DFT results

Σ3 (110) twist grain boundary in Cu (second configuration) with S at interstitial site 3 and a vacancy at the tight site; DFT (r2SCAN); segregation energy normalized by the number of defects: -0.908 eV; grain-boundary energy γ_GB: 0.46 J/m2; excess volume: 0.847 angstrom; specific grain boundary resistance: 0.6087 fΩ m²